Ca7O32PbSr24 (R3m, No. 160); PBE0; formation energy -2.76 eV/atom
YMgAu (P-62m); r2SCAN; formation energy -0.74 eV/atom
La2SnZn5 (Amm2, No. 38); r²SCAN+rVV10; formation energy -0.45 eV/atom
GdV6Ge6 (P6/mmm); r2SCAN; formation energy -0.45 eV/atom
MoNb (Pm-3m, No. 221); r2SCAN; formation energy -0.13 eV/atom
Gd7YMo12O48 (Cm); r2SCAN; formation energy -2.69 eV/atom
C2V5 (P-1, No. 2); r2SCAN; formation energy -0.43 eV/atom
CaCrNbO6Sr (Pc, No. 7); r²SCAN+U; formation energy -3.12 eV/atom
Mg24Zn7CrTe32 (P-42m); r²SCAN+rVV10; formation energy -0.87 eV/atom
Ca4Al6O13 (I-43m); HSE06; formation energy -3.14 eV/atom
La3AuSi3 (Imm2); PBEsol; formation energy -0.79 eV/atom
Al2Fe3Si3 (P-1, No. 2); r²SCANh; formation energy -0.15 eV/atom
O4SbTa (Pnna, No. 52); r2SCAN; formation energy -2.42 eV/atom
Hg5S4Se (R3m, No. 160); r²SCAN+rVV10; formation energy -0.20 eV/atom
Be35Se36W (P3m1, No. 156); r2SCAN; formation energy -0.85 eV/atom
Hf3Lu4O12 (P-1, No. 2); r2SCAN; formation energy -3.85 eV/atom